Sc6S5 in C2/m, (110) surface, 15.5 Å film by LDA (remark: doubtful: it includes the strain energy of another functional's geometry) → surface energy per unit area 1.43 J m-2
Au3Ag in P63/mmc, (0001) surface, 9.6 Å film by EAM (force field) → surface energy per unit area 0.94 J m-2